First-principles data

NiIrCoRuSi8 [#25] was studied in PET-OMat-S (machine-learned potential), where its volume equals 14.3 Å³ per atom.